{"formula": "Mg3In", "sg": "P63/mmc, hexagonal", "case": "r2SCAN-relaxed structure", "xc": "GGA-PBEsol", "ρλ along the a axis at constant λ [×10⁻¹⁶ Ω m²]": 10.4, "(ρ₀λ)_c, constant mean free path [×10⁻¹⁶ Ω m²]": 9.60, "resistivity-mean free path product ρλ in the constant-λ approximation (from the orientationally averaged conductivity) [×10⁻¹⁶ Ω m²]": 10.1}